tetragonal Ag₉Al₂Sn (space group P4/mmm, no. 123) by r²SCAN → modulus of elasticity in shear 26.6 GPa, Young's modulus 73.2 GPa, Poisson ratio (ν) 0.38, calculated density 9.10 g/cm³, bulk modulus 99.3 GPa, Ranganathan–Ostoja-Starzewski anisotropy index 2.0
cubic ordered Mg₀.₅Zn₀.₅Ni₂ (space group F4̄3m, no. 216) by r²SCAN → modulus of elasticity in shear 67.2 GPa, Young's modulus 176 GPa, Poisson ratio (ν) 0.31, calculated density 7.35 g/cm³, bulk modulus 156 GPa, Ranganathan–Ostoja-Starzewski anisotropy index 0.18
rhombohedral Ba₃Cr(BO₃)₃ (space group R3̄, no. 148) by r2SCAN+U → modulus of elasticity in shear 46.3 GPa, Young's modulus 119 GPa, Poisson ratio (ν) 0.29, calculated density 5.05 g/cm³, bulk modulus 93.1 GPa, Ranganathan–Ostoja-Starzewski anisotropy index 0.38
cubic Te₃Se (space group Im3̄m, no. 229) by r2SCAN+rVV10 → modulus of elasticity in shear 8.6 GPa, Young's modulus 24.7 GPa, Poisson ratio (ν) 0.43, calculated density 6.53 g/cm³, bulk modulus 62.0 GPa, Ranganathan–Ostoja-Starzewski anisotropy index 13